DFT results

Task: estimate the r²SCAN result for SnGe2Sb (space group Imma).
Answer: calculated band gap 0.00 eV